Calculated properties

| Compound | Symmetry | Functional | Enthalpy of mixing ΔH_mix from the P3121 end members LaGaN2 and YGaN2 [meV atom⁻¹] |
|---|---|---|---|
| LaY2Ga3N6 | C2, No. 5 | SOGGA | -4.035 |